Cd2Hg2ZnS5 (space group Imm2), (100) surface, 8.1 Å film by revPBE+D3 -> E_vac − E_VBM 5.75 eV
GaAlPSb (space group R3m), (11-20) surface, 6.2 Å film by DFT-PBE -> E_vac − E_VBM 5.03 eV